Simulation summary

Crystal, Symmetry, Theory, Result
C4H3Cl4O4Rb, P-1, HSE06, ion-clamped dielectric constant 2.50; index of refraction 1.58; n_max − n_min 0.113; R (below Eg) 0.051; electronic polarizability αe 19.3 Å³ per formula unit
gallium(III) iodate, P63, r²SCAN, ion-clamped dielectric constant 3.84; ε0 − ε∞ 4.25; index of refraction 1.96; n_max − n_min 0.103; R (below Eg) 0.105; electronic polarizability αe 22.2 Å³ per formula unit
CsCu2Sc3Te6, C2/m, r²SCAN and r²SCAN+rVV10, ion-clamped dielectric constant 10.6; ε0 − ε∞ 8.47; index of refraction 3.26; n_max − n_min 0.329; R (below Eg) 0.281; electronic polarizability αe 63.3 Å³ per formula unit
Cs2Zn3S4, Ibam, HSE06, ion-clamped dielectric constant 4.28; index of refraction 2.07; n_max − n_min 0.117; R (below Eg) 0.121; electronic polarizability αe 28.1 Å³ per formula unit